- amorphous multicomponent oxide with In, Ga and Zn cations in a mole ratio of 5:1:6, O atom (bonded to 4 In and 1 Zn; 2.97 Å from the defect) at an O vacancy holding one H (charge +1; as H on metal; the missing O was bonded to 4 In; nearest metals In at 1.9 Å, In at 2.3 Å, In at 2.3 Å, In at 2.4 Å and In at 3.8 Å): DFT (r2SCAN) (remark: such values missed their lab check; a learned potential made the glass) NQCC C_Q for ¹⁷O 1.16 MHz, η_Q 0.43